Simulation summary

## AlAs<sub>4</sub>BGa<sub>4</sub>Sb<sub>2</sub> (Cm, no. 8)
rSCAN results
remark: doubtful: it includes the strain energy of another functional's geometry
alloy formation enthalpy from the Imm2 parent compounds Ga<sub>2</sub>BAs<sub>2</sub>Sb and Ga<sub>2</sub>AlAs<sub>2</sub>Sb: 18.96 meV per atom